{"compound": "oxygen vacancy with incorporated hydrogen near the interface between amorphous Al2O3 and the amorphous SiO2 beneath it", "system": "d_int = 1.2 Å (in a-Al2O3, from interface #2)", "method": "HISS", "remark": "one site in one model; a metastable level in HSE06; the passivant doesn't stay bonded at the defect; includes a wider rearrangement of the stack; an unsure charge correction; the same calculation in HSE06 missed its lab check", "Et − Ev (+3/+2), a-Al2O3 [eV]": 3.84}